First-principles data

gaseous GeF4(SMe2) by PBE0-D3(BJ) -> Ge-F internuclear separation (center-ligand) 1.721 angstrom, Ge-S internuclear separation (center-ligand) 2.535 angstrom, IAO charge on the central Ge 1.85 e, Q_Bader of the central Ge 2.64 e
gaseous GeF3(OH)⁺, doublet, cation of: trifluoro(hydroxy)germane by ωB97X-D3(BJ) -> center-to-ligand Ge-F separation 1.664 angstrom, Ge–O distance 1.988 angstrom, smallest angle subtended at germanium by two bonded fluorine atoms 117 degrees, maximum F-Ge-F angle 119 degrees, smallest F–Ge–O valence angle 97 degrees, largest angle subtended at Ge by F and O 101 degrees